{"formula": "half-Heusler TiPtGe", "sg": "No. 216", "case": "[110] axis strained by +1.5%, remaining dimensions unchanged", "xc": "DFT-LDA", "remark": "doubtful", "CBM effective mass [mₑ]": 0.52}
{"formula": "tetragonal Y4RuNi3", "sg": "No. 123", "xc": "OFR2", "DOS within ~0.4 eV of E_F [states/eV per atom]": 0.584}
{"formula": "orthorhombic Pd5AuCu8", "sg": "No. 38", "case": "at 5 gigapascals", "xc": "v2-sregTM", "DOS within ~0.4 eV of E_F [states/eV per atom]": 0.405}
{"formula": "HfPdAg", "sg": "I4mm", "case": "-1% uniaxial strain along [110]", "xc": "vdW-DF2", "volume [Å³/atom]": 19.3}
{"formula": "orthorhombic La2O3", "sg": "No. 62", "case": "(100) biaxial strain, ε = -1%", "xc": "r2SCAN meta-GGA", "CBM effective mass [mₑ]": 0.81}
{"formula": "monoclinic Ba2LaIrO6", "sg": "No. 12", "case": "(001) biaxial strain, ε = -0.5%", "xc": "DFT (PBEsol)", "net magnetic moment μ [μB/atom]": 0.20}
{"formula": "tetragonal Au4Li4Ge", "sg": "No. 139", "xc": "MACE-MPA-0 (machine-learned potential)", "bulk modulus K [GPa]": 53}
{"formula": "FePtSi", "sg": "P63/mmc", "case": "on the lattice of FeNiSi", "xc": "PBEsol+SOC", "net magnetic moment μ [μB/atom]": 0.06}
{"formula": "tetragonal Tl2TeCl4Br2", "sg": "No. 139", "xc": "DFT-LDA", "volume [Å³/atom]": 26.9}
{"formula": "tetragonal Nb3Si2", "sg": "No. 127", "xc": "PET-OMat-S (machine-learned potential)", "volume [Å³/atom]": 16.1}
{"formula": "triclinic C14N2H6SeS", "sg": "No. 1", "case": "at 6 gigapascals", "xc": "r²SCAN+rVV10", "theoretical VBM–CBM gap [eV]": 1.38}
{"formula": "orthorhombic HgZn3Se3Te", "sg": "No. 44", "xc": "r2SCAN meta-GGA", "volume [Å³/atom]": 25.8}